compound; symmetry; case; functional; density of states within about 0.4 eV of the Fermi level [states/eV per atom]
Sc3TiN4; #65; C on the N site (C_{N}) (next to 5 Sc and 1 Ti), 1/16 substitution; r2SCAN+D3(BJ); 0.159
V6RhSi; #200; As on the Si site (As_{Si}), 1/4 substitution; r2SCAN+SOC; 1.071